DFT results

Q: What does r2SCAN meta-GGA give for LaMg2P2 (space group P-3m1)?
A: The spectral width of the hyperbolic regime is 0.85 eV and the average interband contribution to Im(ε) in the 800–2500 nm range is 3.9.

Q: What does r2SCAN meta-GGA give for Cu6In (space group R-3)?
A: The resistivity–mean free path product along the worst axis is 8.97 ×10⁻¹⁶ Ω m².